{"formula": "zinc-blende aluminum phosphide", "case": "(110) slab, film thickness 15.5 Å", "xc": "r²SCAN", "average nearest-neighbor distance [Å]": 2.346, "height difference between the highest and lowest nuclei in the film [Å]": 13.88, "smallest interatomic separation [Å]": 2.309}
{"formula": "HfTiSiGe", "sg": "Pm", "case": "(010) slab, film thickness 9.2 Å", "xc": "GGA-PBEsol", "remark": "doubtful", "average DOS within approximately ±0.2 eV of the Fermi level [states/eV per atom]": 0.424}
{"formula": "Cd5S2Se2Te", "sg": "Imm2", "xc": "PET-OMAD-S (machine-learned potential)", "polycrystalline shear modulus in the Voigt-Reuss-Hill approximation [GPa]": 15.58, "Young's modulus (Voigt–Reuss–Hill average) [GPa]": 42.47, "ν_H": 0.362, "isotropic aggregate V_P [km s⁻¹]": 3.640, "transverse acoustic velocity v_T in polycrystalline form [km s⁻¹]": 1.690, "elastic Debye temperature θ_D [K]": 187.2}
{"formula": "Ti3Nb", "sg": "I4/mmm", "case": "(100) surface, 4.0 Å film", "xc": "GGA-PBE", "average nearest-neighbor distance [Å]": 2.681, "height difference between the highest and lowest nuclei in the film [Å]": 1.931, "smallest interatomic separation [Å]": 2.664}
{"formula": "ordered Mg0.8Zn0.2O", "sg": "C2/m", "case": "(100) slab, film thickness 17.2 Å", "xc": "GGA-PBE", "ionisation energy [eV]": 4.32}
{"formula": "fcc ruthenium", "case": "(001) slab, film thickness 5.6 Å", "xc": "GGA-PBEsol", "γ_surf [J/m^2]": 3.51}
{"formula": "MoGeSi", "sg": "I4mm", "case": "(110) slab, film thickness 11.5 Å", "xc": "GGA-PBEsol", "γ_surf [J/m^2]": 2.20}
{"formula": "ordered Sn0.25Si0.25Ge0.5", "sg": "Cm", "xc": "GFN1-xTB (tight binding)", "polycrystalline shear modulus in the Voigt-Reuss-Hill approximation [GPa]": 20.79, "Young's modulus (Voigt–Reuss–Hill average) [GPa]": 56.52, "energy relative to the composition-weighted average of SnSi3 and SnGe3 in their Fmm2 forms [meV atom⁻¹]": -76.72, "ν_H": 0.359, "Vickers hardness H_V from an empirical formula [GPa]": 3.139, "isotropic aggregate V_P [km s⁻¹]": 4.559}